Computed values

Sr6CdZr(BO3)6 in R-3, no. 148; r2SCAN; formation energy: -2.99 eV per atom
CaPr2 in I4/mmm, no. 139; r2SCAN; formation energy: 0.03 eV per atom
IrTaO4 in I41md, no. 109; r2SCAN; formation energy: -2.06 eV per atom
Ta4Nb4Ru in R3, no. 146; r²SCAN+rVV10; formation energy: -0.13 eV per atom